Within v2-sregTM, La₃Ir₂PtSn₃ (space group P6̄2m) is found to have a density of electronic states g(E) within roughly 0.2 eV on either side of the Fermi level of 0.512 states/eV per atom.
Within r2SCAN, Tlᵢ (q = 0) in NaTlSbCl₆ (space group P312) (27-site supercell, all Δμ = 0 relative to the elemental phases) is found to have a ΔEf of -2.05 eV.